## Y3CuO6 (space group P-1), (110) surface, 5.8 Å film
DFT-HSE06 results
mean NN distance: 2.014 Å
extent of the slab's atomic coordinates along the surface normal: 4.628 Å
minimum nearest-neighbour distance: 1.807 Å